DFT results

bare Rh(111) surface, surface Rh atom (bonded to 9 Rh, and to O of the adsorbate; 0.1 Å above the adsorbate-free surface's top heavy atom) beside the adsorbed product of the step W(CO)5* → W(CO)4* + CO* (earlier: W(CO)6 dissociates at its bond to CO), at a coverage of 1.01/nm²
functional: RPBE ΔSCF on r2SCAN+rVV10 geometries
remark: its lab check passed, but had no case like this; the product may have lower forms
core-level Rh 3d5/2 binding energy (from the Fermi level, calibrated to one measured line): 306.80 eV
core-level Rh 3d5/2 binding-energy shift (relative to the substrate's own line): -0.42 eV